[DFT (PBEsol)] Zr9Pd11 (I4/m): D(E) averaged from about 0.4 eV below to about 0.4 eV above E_F = 0.864 states/eV per atom
[HSE06+D3] β-O (R-3m), +2% biaxial strain in the (0001) plane (remark: doubtful): directionally averaged hole effective mass (harmonic mean) = 5.101 m_e
[SevenNet-l3i5 (machine-learned potential)] CoCu5Ni2 (I4/mmm, #139): shear modulus (VRH average) = 55.02 GPa, E_Hill = 148.3 GPa, C11 = 202.3 GPa, C12 = 144.1 GPa, C13 = 144.4 GPa, C33 = 189.2 GPa
[DFT (PBEsol)] Mg3Pb3Se5Te (P3m1, #156) (remark: without LO-TO splitting): highest optical phonon frequency at Γ = 282 cm-1
[hybrid DFT (HSE06)] CuGeSbSe (R3m, #160), on the lattice of CuGeAsSe: D(E) averaged from about 0.2 eV below to about 0.2 eV above E_F = 0.019 states/eV per atom
[MACE-MPA-0 (machine-learned potential)] Hf2V2SiGe (Cmmm): highest zone-center phonon frequency of the computed cell = 348.2 cm-1, energy per atom referenced to the Cmcm atomic arrangement = -2.286 meV per atom
[DFT (r2SCAN)] Tl5AuO2Se (P4/mmm), on the lattice of Cs5AuO2Se: mean nearest-neighbour distance = 2.744 angstrom, average Tl-site bond length (2 nearest neighbors) = 2.961 angstrom
[WC] CrPt7 (Fm-3m, #225) (remark: doubtful): near-E_F spin polarization = 30.92 %
[DFT (r2SCAN)] Pb3Sn2CdTe6 (C2/m, #12): V/N = 32.9 Å3/atom
[DFT (PBEsol)] KGaOS (Pmm2): D(E) averaged from about 0.2 eV below to about 0.2 eV above E_F = 0.080 states/eV per atom
[DFT (PBEsol)] InGa4AlP6 (Pmm2, #25), +1% uniaxial strain along [001]: V/N = 21.0 Å3/atom
[rigid-ion Morse (force field)] cubic BaZrO3 (Pm-3m, #221), started as P4/mbm: energy relative to the I4/mcm phase = 0 meV per atom
[PET-OMat-S (machine-learned potential)] InGaAl2N3P (Ima2): energy per atom referenced to the Cm atomic arrangement = 11.81 meV per atom
[DFT (r2SCAN)] Au8Ag3 (C2/m, #12): shortest bond length from Ag to its first coordination sphere = 2.903 angstrom, distance from silver to the furthest atom in its first coordination sphere = 2.935 angstrom
[SevenNet-0+D3(BJ) (machine-learned potential)] Bi8Te3 (R-3m, #166): K_0 = 43 GPa
[DFT (PBEsol)] Mn2Co2Al7 (C2/m), +2% biaxial strain in the (001) plane (remark: doubtful: this method may have relaxed the cell to another structure than the given one): magnetization M = 0.05 μB/atom